DFT results

Crystal; Case; Functional; Remark; Result
interstitial F in amorphous Ga-Zn oxide (Ga:Zn = 1:5); at a site where it rests at charge -1 as a fluoride ion, with F bonded to Ga at 2.00 Å, Zn at 2.04 Å, Zn at 2.30 Å, Fermi level at the conduction band minimum, against ½F2; HISS; "a learned potential made the glass; not checked against measurements; one site in one model"; E_f (q = -1) -4.30 eV
NH2 on EtCp-precovered Rh(211) (1.7 EtCp/nm²); 1.78 nm² of surface per periodic cell; RPBE//rev-vdW-DF2; the same calculation in rev-vdW-DF2 missed its lab check on clean surfaces; formation energy relative to NH3(g) and H2(g) -0.42 eV